Simulation summary

We ran r2SCAN+rVV10 on Ir substituting for Ge in GeS2 in I-42d (1 in 10) and found that its substitution energy E<sub>sub</sub> is 2.40 eV. When the (001) surface of PtO2 in Pa-3 (4.9 Å film) is calculated with PBEsol, the γ<sub>surf</sub> is 1.26 J m⁻².